According to r²SCAN+SOC, the (100) surface of SrAgAl2Si [Imm2] (4.2 Å film) has a work function Φ of 3.44 eV.
According to HSE06, the (110) facet of Pd2Pt4V [C2/m] (10.5 Å thick film) has a work function Φ of 5.09 eV.
According to optB86b-vdW, the (100) facet of Ru2SrSiP [I4mm] (4.1 Å thick film) has a work function Φ of 4.15 eV.
At the r²SCAN+D3(BJ) level, the (001) surface of Sr2Ga3 [Cmcm] (10.8 Å film) shows a work function Φ of 3.23 eV.